DFT results

Q: What does r2SCAN meta-GGA give for chalcopyrite CuAlS2 (I-42d)?
A: The Cu-projected ⟨ωph⟩ is 114 cm⁻¹, the Al-projected ⟨ωph⟩ is 328 cm⁻¹ and the S-projected ⟨ωph⟩ is 284 cm⁻¹.

Task: estimate the r²SCAN+rVV10 result for rhombohedral SbSiTe3 (R-3).
Answer: Sb-projected ⟨ωph⟩ 92 cm⁻¹, Si-projected ⟨ωph⟩ 324 cm⁻¹ and Te-projected ⟨ωph⟩ 93 cm⁻¹